tetragonal CHN by HSE06+D3 → c 4.251 Å, mass per unit volume 1.079 g/cm^3, average nearest-neighbor distance 1.105 Å, shortest bond length from C to its first coordination sphere 1.083 Å, largest C–ligand distance in the first coordination shell 1.149 Å; vs observed: a = 4.63, c = 4.34 Å (phase I (tetragonal, high-temperature), diffraction)
SiGe4 in R-3m, +1% biaxial strain in the (11-20) plane by HSE06 → c 49.20 Å, mass per unit volume 4.676 g/cm^3, average nearest-neighbor distance 2.438 Å, shortest bond length from Si to its first coordination sphere 2.416 Å, largest Si–ligand distance in the first coordination shell 2.431 Å